Simulation summary

PBEsol run on rhombohedral Pb2FeLiO6 in R3 finished: density of states N(E) averaged over approximately E_F ± 0.4 eV = 0.311 states/eV per atom, spin polarization P close to the Fermi level = -60.99 %, largest single-site spin moment (m_max) = 1.399 Bohr magnetons
SevenNet-l3i5 (machine-learned potential) run on Co2Cu5Al in R-3m finished: B_0 = 187 GPa
r²SCAN run on tetragonal ZnCo2Ge in P4/mmm finished: cell volume per atom = 11.5 Å^3/atom
r2SCAN+SOC run on tetragonal SnScSr(100) in P4/nmm, t_film = 11.9 Å finished: computed band gap = 0.00 eV
HISS run on tetragonal La4Ba2As3N2 in I4/mmm finished: density of states N(E) averaged over approximately E_F ± 0.4 eV = 0.215 states/eV per atom
r²SCAN run on monoclinic Sn3Ge13 in Cm, neutral vacant Ge site (Va_Ge) (site 6 of 13), 48 atoms/cell finished: mean radial displacement of the defect's first coordination shell (positive outward) = -0.332 Å, max. displacement of host atoms = 0.624 Å
SevenNet-0 (machine-learned potential) run on tetragonal Cu2Pd5Sb(100) in I4/mmm, t_film = 8.1 Å finished: γ_surf = 1.14 J/m2
PBEsol run on fluorite calcium difluoride(311), t_film = 16.3 Å finished: conduction band minimum below the vacuum level = 1.43 eV